Computed values

Crystal  System  Method  Remark  Mean energy of the Sb p level in the conduction band (above the valence band edge) [eV]  Bottom of the Sb p level in the conduction band (above the valence band edge) [eV]  Top of the Sb p level in the conduction band (above the valence band edge) [eV]  Filling of the Sb p level in the conduction band [%]  Share on Sb of the Sb p level in the conduction band [%]
Zn2SnO4 (P4122) with Sb on 6.25% of the Zn sites (1.5×10²¹ cm⁻³)  periodic array of neutral dopants, site beside 4 O, at the undoped r2SCAN lattice, site symmetry 2, no spin-orbit coupling  TASK on r2SCAN geometries  not checked against measurements  5.41  4.96  5.95  0.0  36